With PBE0, we obtain for BaCaPb2Ti4O12 (Amm2, No. 38) (remark: doubtful: it includes the strain energy of another functional's geometry) an energy of mixing from BaPbTi2O6 and CaPbTi2O6 in the Pmm2 structure of -0.433 meV/atom.